First-principles data

formula, symmetry, system, functional, remark, result, experiment
Sc2Ge2S5, -, "N substituting for S (next to 6 Ge) in a sheet, 5% N", GGA-PBE, -, vacuum work function 6.5 eV, -
BaSr4, "R-3m, no. 166", "neutral Sr self-interstitial (Sr_i), 35-site supercell", LAK, -, N(E) within ~0.4 eV of EF 1.120 states/eV per atom, -
beta-gallium(II) sulfide, "P6_3/mmc, no. 194", -, PBEsol+D3, -, calculated band gap 1.4 eV, band gap 2.5 eV
TiSTe, "P3m1, no. 156", -, DFT-LDA, -, N(E) within ~0.4 eV of EF 0.447 states/eV per atom, -
zinc-blende AlAs, F-43m, "(110) surface, 4.1 Å film", HSE, -, EA 3.5 eV, AlAs (F-43m): electron affinity 3.5 eV (300 K)
hexagonal close-packed titanium, -, -, GGA-PBEsol, -, N(E) within ~0.4 eV of EF 1.207 states/eV per atom, -
Ga2AlAs3, P3m1, "Fe substituting for Ga (site 1 of 2), 1 in 8", DFT-LDA, doubtful: it includes the strain energy of another functional's geometry, substitution energy E_sub 2.2 eV, -
Mg4SO3, "Pm-3m, no. 221", -, GGA-PBEsol, doubtful: it includes the strain energy of another functional's geometry, MgO–MgS mixing energy (Fm-3m endmembers as reference) 332.5 meV/atom, -
Mg2STe, Cm, "(010) surface, 6.5 Å film", SevenNet-l3i5 (machine-learned potential), -, specific surface energy 0.4 J/m^2, -
Ca2I3Br, "C2/m, no. 12", -, PET-OMat-S (machine-learned potential), -, E_f -1.8 eV atom⁻¹, -
Sn2GeSiO8, "Cmm2, no. 35", "neutral O self-interstitial (O_i), 24-site supercell", GGA-PBEsol, -, largest displacement of a host atom 0.527 Å, -
HfZrCN, R3m, "B substituting for N (next to 6 Hf), 1 in 8", PET-OMat-S (machine-learned potential), -, substitution energy E_sub 2.3 eV, -
Nb2Al5Ga, "C222, no. 21", -, MACE-MPA-0 (machine-learned potential), -, V/N 15 Å³/atom, -
CdInAlO4, "Cm, no. 8", "neutral In vacancy defect (Vac_In), biaxial ε∥ = -1.6%, (11-20) plane in the ordered lattice's basis, cell size 28 atoms", PBEsol+D3(BJ), -, total magnetization of the cell 3 μ_B; maximum local spin moment 0.436 μ_B, -
YNiAl, "P-62m, no. 189", -, WC, -, N(E) within ~0.4 eV of EF 0.722 states/eV per atom, -
AgTaS3, Cmcm, -, r²SCAN+rVV10, -, N(E) within ~0.4 eV of EF 0.040 states/eV per atom, -
Ta2NbGe4Si2, "C222, no. 21", "(001) surface plane, 13.4-Å-thick slab", GGA-PBE, -, specific surface energy 1.8 J/m^2, -
In2GaAlO6, P-6m2, "Cd substituting for In, 1 in 6", B3LYP, -, calculated highest occupied to lowest unoccupied eigenvalue gap 0.000 eV; total magnetization of the cell 1 μ_B; maximum local spin moment 0.123 μ_B, -
zinc-blende SnGe, -, "(110) surface plane, 10.8 Å thick hydrogen-passivated film", GGA-PBEsol, -, surface formation energy with respect to the bulk and H2 molecules 0.424 J/m^2, -
SnBiSbTe4, "R3m, no. 160", -, DFT-LDA, -, G_Hill 27.42 GPa; Hill Young's modulus EH 67.74 GPa; C11 85.76 GPa; C12 20.72 GPa; C13 29.83 GPa, -
B32 LiCd, -, "(111) surface plane, 3.8-Å-thick slab", GGA-PBEsol, -, mean nearest-neighbour distance 2.790 Å; height difference between the highest and lowest nuclei in the film 2.811 Å; separation of the closest pair of atoms 2.769 Å, -
MnP2SnS6, -, two-dimensional structure, HSE, -, total magnetic moment per atom 0.5 μB per atom, -
YNi2B2C (yttrium nickel borocarbide), "I4/mmm, no. 139", "(100) surface plane, 5.3-Å-thick slab", GGA-PBE, -, vacuum work function 3.8 eV, -
GeSi7, "Pm, no. 6", "P atom occupying a Si lattice site (P_Si) (site 1 of 7), 1 out of 28", LAK, doubtful: it includes the strain energy of another functional's geometry, substitution energy E_sub 0.6 eV, -